Simulation summary

With band alignment in G0W0 (on r²SCAN's bands), we obtain for the (0001) surface of HgP2 (P63/mmc) a G₀W₀ ionisation potential (IP) of 5.49 eV, a depth of the G0W0 quasiparticle conduction band edge below the vacuum level of 4.67 eV, a VBO for holes coming from InP (G₀W₀, most stable face) of -0.49 eV, a lower of the electron and hole barriers from InP (G0W0) of -0.49 eV and an electron injection barrier from InP at the most stable face (G0W0) of -0.13 eV.
Calculations on a (10-2) slab of Ca3TeO6 (P21/c) with band alignment in G0W0 (on r²SCAN's bands) (remark: about 1.8 eV more on a face of like energy) yield a G₀W₀ ionisation potential (IP) of 6.45 eV and a depth of the G0W0 quasiparticle conduction band edge below the vacuum level of 0.04 eV.